{"compound": "monoclinic HfO2", "space_group": "P21/c", "system": "C on O's site next to a vacancy of O, on the O site with 4 Hf neighbours at a mean 2.20 Å and the O site with 3 Hf neighbours at a mean 2.08 Å, net spin 1 μB at charge +1 and 0 μB at charge 0", "method": "HISS", "remark": "one charge is never the lowest (negative U); the host also self-traps holes; such values missed their lab check", "classical (Franck-Condon) emission energy for radiative hole capture at charge 0 [eV]": 1.89, "vertical photoionisation energy for hole release from charge state +1 [eV]": 4.10}
{"compound": "monoclinic O2Zr", "space_group": "P21/c, monoclinic", "system": "Ni_Zr defect, total magnetic moment 1 μB for q = -1 and 2 μB for q = -2", "method": "HISS", "remark": "the host also self-traps holes; such values missed their lab check", "classical (Franck-Condon) emission energy for radiative hole capture at charge -2 [eV]": 0.48, "vertical photoionisation energy for hole release from charge state -1 [eV]": 3.06}
{"compound": "alpha-Al2O3", "system": "C_O-H_i associate, total magnetic moment 1 μB for q = +2 and 0 μB for q = +1, metastable configuration at q = +2", "method": "HISS", "remark": "one charge is never the lowest (negative U); such values missed their lab check", "vertical emission energy for recombination of a conduction band electron with the defect in charge state +2 [eV]": 4.77, "vertical photoionisation energy for electron release from charge state +1 [eV]": 8.77, "classical (Franck-Condon) emission energy for radiative hole capture at charge +1 [eV]": 0.68, "vertical photoionisation energy for hole release from charge state +2 [eV]": 4.68}
{"compound": "anatase O2Ti", "system": "Sc_Ti defect, total magnetic moment 0 μB for q = +1 and 1 μB for q = 0", "method": "HISS", "remark": "the same atoms are lower as another defect; the spin is unsure; may be a broken-symmetry spin state; such values missed their lab check", "vertical emission energy for recombination of a conduction band electron with the defect in charge state +1 [eV]": 1.55}